First-principles data

formula & case & theory & remark & result \\
\hline
N(CH3)2 elimination from surface-bound Mo(N(CH3)2)4, giving adsorbed Mo(N(CH3)2)3 and adsorbed N(CH3)2, on Mo(110) with 11.4 Si atoms/nm² preadsorbed & surface cell area 1.75 nm² & harmonic transition-state theory on rev-vdW-DF2 & this method missed its lab check on clean surfaces' barriers; the surface itself rearranges; DFT didn't follow the whole path; may be too fast, as any rise to the separated fragments isn't counted & reactive sticking coefficient at 300 °C (log10) 0.0 \\
elementary step HCHO* → HCO* + H* over Ru(0001) in the presence of 1.3 adsorbed PhEt molecules per nm² & 1.59 nm² cell, PhEt: ethylbenzene & harmonic transition-state theory on RPBE//rev-vdW-DF2 & any barrier to entering the layer is left out & log10 of the probability of reaction per impinging gas molecule at 300 °C, provided the layer does not block it -0.2 \\
reaction Rh(C2H4)2(Cp)* → Rh(C2H4)2* + (Cp)* on Rh(111) precovered with 7.6 CO per nm² & surface cell area 1.57 nm² & harmonic transition-state theory on r2SCAN+rVV10//rev-vdW-DF2 & the same calculation in rev-vdW-DF2 missed its lab check on clean surfaces' barriers; any barrier to entering the layer is left out; DFT didn't follow the whole path; the slab's lower magnetic state isn't used; may be too fast, as any rise to the separated fragments isn't counted & log10 of the probability of reaction per impinging gas molecule at 300 °C, provided the layer does not block it 0.0 \\
Ni(CO)4* → Ni(CO)3* + CO* on CH3CH(CH2)CH3-precovered (2.1 nm⁻²) Al/Ni-terminated NiAl(110) & surface cell area 0.94 nm² & harmonic transition-state theory on r2SCAN+rVV10//rev-vdW-DF2 & the same calculation in rev-vdW-DF2 missed its lab check on clean surfaces' barriers; no saddle, as the path falls straight to the products; may be too fast, as any rise to the separated fragments isn't counted & log10 of the probability of reaction per impinging gas molecule at 300 °C, provided the layer does not block it 0.0 \\
reaction Ir(cod)(Cp)* → Ir(cyclo[CCH2CH2CHCHCH2CH2CH])(Cp)* + H* on Ir(211) precovered with 7.7 CO per nm² & 1.82 nm² cell, cod: 1,5-cyclooctadiene & harmonic transition-state theory on RPBE//rev-vdW-DF2 & any barrier to entering the layer is left out; may be too fast, as any rise to the separated fragments isn't counted & log10 of the probability of reaction per impinging gas molecule at 300 °C, provided the layer does not block it -24.4 \\